Compound & Space group & Theory & Remark & Result \\
\hline
H6 Ir1 Pb1 Rb1 & P3m1 & LDA & - & average volume per atom 13 Å³/atom \\
B4 Ta1 Ti1 & P6/mmm & r²SCAN & - & ρ(300 K) 6 μΩ-cm \\
PdPtAu2Cu2In2 & C222 & HSE06 & - & average volume per atom 16 Å³/atom \\
Al2Ga2P2NSb & Pmm2 & LDA & doubtful: it includes the strain energy of another functional's geometry & E$_{form}$ -0.4 eV per atom \\